Computed values

the reaction Ru(acac)2(CO)2* → Ru(acac)2(CO)* + CO* on Ru(0001) precovered with 1.9 acac per nm² (1.59 nm² cell, acac: acetylacetonate) was studied in rev-vdW-DF2 (remark: this method missed its lab check on clean surfaces' barriers; the saddle has no imaginary mode on a rigid slab; it binds differently on the clean surface), where its ΔE<sub>a</sub>,app (covered − clean), with gas-phase reference states equals 1.16 eV.